DFT results

| formula | space group | case | functional | remark | result |
|---|---|---|---|---|---|
| monoclinic ZrO2 | P21/c | Nb_Zr, spin magnetic moments of 1 and 2 μB in charge states 0 and -1, respectively | HISS | from an extrapolated curve; such barriers missed their lab check, and real ones can be far lower | classical electron trapping barrier from configuration-coordinate potential energy curves, defect charge 0 before capture 0.01 eV |
| monoclinic HfO2 | P21/c | Si on Hf's site next to interstitial H, net spin 1 μB at charge 0 and 0 μB at charge -1 | DD-r2SCAN | one charge is never the lowest (negative U); one vibration describes it poorly; the host also self-traps holes; such barriers missed their lab check, and real ones can be far lower | hole capture barrier Eb (classical, CCD, initial charge state q = -1) 0.15 eV; hole capture barrier from Marcus theory (initial charge state -1) 0.00 eV |
| 3C-SiC | F-43m | Au_Si, spin magnetic moments of 2 and 3 μB in charge states +1 and 0, respectively | DD-r2SCAN | from an extrapolated curve; such barriers missed their lab check, and real ones can be far lower | hole capture barrier Eb (classical, CCD, initial charge state q = 0) 0.25 eV |
| α-Al2O3 | R-3c | Re on Al's site, net spin 3 μB at charge +1 and 2 μB at charge 0 | HISS | from an extrapolated curve; such barriers missed their lab check, and real ones can be far lower | classical electron trapping barrier from configuration-coordinate potential energy curves, defect charge +1 before capture 2.09 eV |
| sinoite (Si2N2O) | - | Mn_Si, spin magnetic moments of 4 and 5 μB in charge states -1 and -2, respectively | HISS | from an extrapolated curve; such barriers missed their lab check, and real ones can be far lower | hole capture barrier Eb (classical, CCD, initial charge state q = -2) 1.89 eV |
| HfZrO4 | Pc | Y on Zr's site next to interstitial H, net spin 0 μB at charge 0 and 1 μB at charge -1 | HISS | one charge is never the lowest (negative U); from an extrapolated curve; such barriers missed their lab check, and real ones can be far lower | classical electron trapping barrier from configuration-coordinate potential energy curves, defect charge 0 before capture 0.13 eV; Marcus barrier for conduction-band electron capture by the 0 charge state 0.14 eV |
| zincblende GaAs | F-43m | Zn_Ga-V_As pair, spin magnetic moments of 0 and 1 μB in charge states +2 and +1, respectively | r2SCAN | one charge is never the lowest (negative U); such barriers missed their lab check, and real ones can be far lower | hole capture barrier Eb (classical, CCD, initial charge state q = +1) 0.03 eV; hole capture barrier from Marcus theory (initial charge state +1) 0.02 eV |
| wurtzite GaN | - | As_N-V_N pair, overall spin moment 0 μB when the defect charge is +3, 1 μB when it is +2, metastable arrangement when it is +2 | DD-r2SCAN | one charge is never the lowest (negative U); from an extrapolated curve; such barriers missed their lab check, and real ones can be far lower | classical electron trapping barrier from configuration-coordinate potential energy curves, defect charge +3 before capture 1.34 eV |
| alpha-quartz SiO2 | - | C_O-P_Si pair, spin magnetic moments of 1 and 0 μB in charge states 0 and -1, respectively | r2SCAN | from an extrapolated curve; such barriers missed their lab check, and real ones can be far lower | hole capture barrier Eb (classical, CCD, initial charge state q = -1) 2.05 eV |
| diamond cubic Si | Fd-3m | As on Si's site next to Sb on Si's site, net spin 1 μB at charge +1 and 0 μB at charge 0 | r2SCAN | it has rearranged away from the named sites; the pair isn't bound at some charges; one vibration describes it poorly; such barriers missed their lab check, and real ones can be far lower | hole capture barrier Eb (classical, CCD, initial charge state q = 0) 0.00 eV |
| indium gallium zinc oxide InGaZnO4 | P2/m | F_i-F_i pair, ordered-cation model, N↑ − N↓ equivalent to 0 μB at q = 0 and 1 μB at q = -1, q = 0 not in its lowest-energy configuration but a metastable one | DD-r2SCAN | a lower electronic state was found; it has rearranged away from the named sites; one charge is never the lowest (negative U); one vibration describes it poorly; from an extrapolated curve; such barriers missed their lab check, and real ones can be far lower | classical electron trapping barrier from configuration-coordinate potential energy curves, defect charge 0 before capture 1.49 eV |
| cubic Y2O3 | Ia-3 | Co_Y, 6-coordinate Y site, mean Y–O bond length 2.28 Å, spin-only moments 5 μB (charge +3) and 6 μB (charge +2) | HSE06 | the same atoms are lower as another defect; may be a broken-symmetry spin state; the spin is unsure; the carrier changes its orbital on the way; the host also self-traps holes; such barriers missed their lab check, and real ones can be far lower | hole capture barrier Eb (classical, CCD, initial charge state q = +2) 0.18 eV |
| hexagonal La2O3 | P-3m1 | N on O's site, net spin 1 μB at charge 0 and 0 μB at charge -1 | r2SCAN | the host also self-traps holes; such barriers missed their lab check, and real ones can be far lower | hole capture barrier Eb (classical, CCD, initial charge state q = -1) 0.23 eV; hole capture barrier from Marcus theory (initial charge state -1) 0.20 eV |
| beta-Ga2O3 | - | Al_Ga-V_O pair, CN(Ga site) = 6 O at 2.00 Å on average, CN(O site) = 4 Ga at 2.01 Å on average, total moment 0 μ_B in the +2 charge state and 1 μ_B in the +1 charge state, using the metastable structure of the +1 charge state | DD-r2SCAN | one charge is never the lowest (negative U); it has rearranged away from the named sites; the pair isn't bound at some charges; the host also self-traps holes; such barriers missed their lab check, and real ones can be far lower | hole capture barrier Eb (classical, CCD, initial charge state q = +1) 2.20 eV |
| diamond-cubic Ge | Fd-3m | vacancy of Ge next to a vacancy of Ge, net spin 2 μB at charge -2 and 1 μB at charge -3 | HISS | the spin is unsure; a lower electronic state was found; a real capture probably passes through an excited state; such barriers missed their lab check, and real ones can be far lower | classical electron trapping barrier from configuration-coordinate potential energy curves, defect charge -2 before capture 0.27 eV |
| 2H-AlN | - | Sc_Al-H_i pair, overall spin moment 0 μB when the defect charge is +1, 1 μB when it is 0, metastable arrangement when it is +1 | r2SCAN | one charge is never the lowest (negative U); one vibration describes it poorly; such barriers missed their lab check, and real ones can be far lower | hole capture barrier Eb (classical, CCD, initial charge state q = 0) 0.00 eV |